First-principles data

Formula  Symmetry  System  Functional  Theoretical band gap [eV]
Sc3Ga2AlN6  No. 8  external pressure of 12 GPa  HSEsol  3.08
Sr2TiSnO6  No. 87  -  B3LYP  4.66